Simulation summary

With HSE06, we obtain for Sr2PtIrO6 in C2/m a theoretical E_g of 1.2 eV.

With r2SCAN+U, we obtain for Y2NiCoO6 in R-3 a Pugh's ratio B/G of 3.06, a compressional wave velocity of 6.51 km s⁻¹, a transverse wave speed c_T of 3.10 km s⁻¹, an average sound velocity of 3.49 km s⁻¹, a Debye temperature (Θ_D) of 473 K and a lower limit of lattice thermal conductivity of 1.5 W/(m·K).

With r2SCAN, we obtain for tristrontium tetraphosphate in P-1 a shear elastic modulus of 31.9 GPa, a Young's modulus E of 81.6 GPa, a Poisson ratio (ν) of 0.28, a mass per unit volume of 3.66 g/cm3, a B of 60.1 GPa and a universal anisotropy index A^U of 1.0.

With r2SCAN, we obtain for Ba2Mo15Se19 in R-3c a mean Bader charge on barium atoms of 1.56 e, a mean Bader charge on molybdenum atoms of 0.82 e and a mean Bader charge on selenium atoms of -0.81 e.

With r2SCAN, we obtain for Zr2Fe in Pnma a zirconium 4d occupation number per atom of 3.2, an E_F-referenced center of mass of the occupied Zr 4d partial DOS of -1.70 eV, an iron 3d occupation number per atom of 6.8 and an E_F-referenced center of mass of the occupied Fe 3d partial DOS of -1.91 eV.

Calculations on Tb2Al3Si2 in C2/m with r2SCAN yield a Tb 5d contribution to N(E_F) in states per eV per Tb atom of 0.44, an Al 3p contribution to N(E_F) in states per eV per Al atom of 0.16 and a Si 3p contribution to N(E_F) in states per eV per Si atom of 0.15.

Calculations on CaMg2Pd2Sn2 in R-3m with r2SCAN yield a theoretical band-gap energy (incl. SOC) of 0.00 eV.

With HSE06, we obtain for C6H18Cl4MnN2 in P21/c a theoretical minimum direct band gap of 5.54 eV.

Calculations on C9H16BF4FeN5O3 in Cc with r2SCAN+rVV10 yield an oxygen 2p occupation number per atom of 3.8, an occupied O 2p band centre relative to the VBM of -6.70 eV, a nitrogen 2p occupation number per atom of 3.0, an occupied N 2p band centre relative to the VBM of -6.41 eV, a hydrogen 1s occupation number per atom of 0.7 and an occupied H 1s band centre relative to the VBM of -4.67 eV.

With r2SCAN, we obtain for Ca3PdIn3Si2 in P-62m a wavelength of the dip in reflectivity of 700 nm and a dip reflectance of 50 %.

Calculations on Ag3AsSe3 in C2/c with r2SCAN yield a b-axis hole mass m_h,b of 0.63 mₑ, a m_h at 8° to the (100) plane normal of 1.1 mₑ and an effective mass of holes at 8° to the c-axis of 3.4 mₑ.

Calculations on Zr3PtP in Cmcm with r2SCAN yield a density of states at the Fermi energy of 0.46 per eV per atom.

Calculations on Mg6Au10Zn in P-31m with r2SCAN yield an Im ε_inter at ħω = 3 eV of 4.7 and an Im ε_inter at ħω = 5 eV of 3.6.

With r2SCAN, we obtain for MnAu3Zn4 in I4/mmm an electronic density of states N(E_F) with SO coupling of 0.23 per eV per atom.

With r2SCAN+rVV10, we obtain for Cs5AgAs2 in R-3m an energy separation ΔE to the next valence band of 0.20 eV.

Calculations on Tm2Cu(SO4)2(TeO3)2 in P-1 with r2SCAN+U yield an electric field gradient (EFG) V_zz at copper nuclei of -18.6 ×10²¹ V/m², a Cu quadrupolar asymmetry parameter η_Q of 0.50, a size of the Cu NMR quadrupolar coupling C_Q of 99.1 MHz, a highest Cu NQR frequency of 51.5 MHz, an electric field gradient (EFG) V_zz at tellurium nuclei of -49.6 ×10²¹ V/m² and a Te quadrupolar asymmetry parameter η_Q of 0.19.

With r2SCAN, we obtain for YNiCu in P-6m2 an elastic stiffness constant C11 of 145 GPa, an elastic stiffness constant C12 of 120 GPa, an elastic stiffness constant C13 of 72.4 GPa, an elastic stiffness constant C33 of 109 GPa and an elastic stiffness constant C44 of 29.4 GPa.

Calculations on MnPdCl6 in P-31m with r2SCAN+U+rVV10 yield a Bader volume averaged over Mn sites of 11.2 Å3, a Bader volume averaged over Pd sites of 12.5 Å3 and a Bader volume averaged over Cl sites of 28.5 Å3.

With r2SCAN+rVV10 shifted to the HSE06 gap, we obtain for Cs2ZnSiS4 in Fddd a refractive index along the a axis at 589 nm of 2.08, a refractive index n along [010] at λ = 589 nm of 1.97 and a refractive index along the c axis at 589 nm of 1.97.

With r2SCAN, we obtain for MnNi6Sb in P-6m2 a V/N of 12 Å³ per atom.

With r2SCAN, we obtain for MgCoRhSn in F-43m a normalized volume derivative of the magnetic moment, (V/M)(dM/dV) of 1.39 and a B of 133 GPa.

With r2SCAN+rVV10 shifted to the HSE06 gap, we obtain for C10H9Cl2NO3 in P-1 an index of refraction at 589 nm along a principal axis tilted 15° from a of 1.62, a refractive index n at 26° from [010] (λ = 589 nm) of 1.95 and a refractive index at 589 nm at 16° to the c axis of 1.99.

Calculations on CeO(SeO4) in C2/c with r2SCAN yield a rate of change of the band gap with pressure of -0.5 meV/GPa, a theoretical band gap volume deformation potential of 0.01 eV, a theoretical direct band gap deformation potential ∂E_g,dir/∂ln V of -0.05 eV and a B of 11.2 GPa.

With r2SCAN, we obtain for Cu2Th3S7 in P63 a theoretical minimum direct band gap of 1.63 eV and a theoretical band-gap energy (incl. SOC) of 1.30 eV.

Calculations on TlTaOBr2Cl2 in C2 with r2SCAN+rVV10 yield a m_e* along c of 0.43 mₑ and an electron mass parallel to the b-axis of 1.1 mₑ.

With r2SCAN, we obtain for Y5Co2B6 in R-3m a volume-specific absorption cross-section σ_abs/V of a small sphere in H₂O (400–700 nm) of 10 μm²/μm³ and a volume-specific absorption cross-section σ_abs/V of a small sphere in H₂O (700–1350 nm) of 3.9 μm²/μm³.

Calculations on barium copper tin sulfide in P3121 with r2SCAN yield an energy separation ΔE to the next valence band of 0.00 eV.

With HSE06, we obtain for GaCrSe3 in Pnma a theoretical minimum direct band gap of 1.97 eV.

Calculations on Ti5VGa3 in P63/mcm with r2SCAN yield a saturation magnetisation μ_0M_s of 0.12 T and a P(E_F) of -10 %.

With r2SCAN+rVV10, we obtain for C24H48N2O2 in P-1 a m_h* along a of 23 mₑ.

Calculations on VMnRuIr in F-43m with r2SCAN yield a V 3d contribution to N(E_F) in states per eV per V atom of 0.45, a Mn 3d contribution to N(E_F) in states per eV per Mn atom of 0.18, a Ru 4d contribution to N(E_F) in states per eV per Ru atom of 0.18 and an Ir 5d contribution to N(E_F) in states per eV per Ir atom of 0.14.

With r2SCAN+rVV10, we obtain for C5H9Cl5MoNO2 in P21 a ΔE_f of -0.6 eV per atom.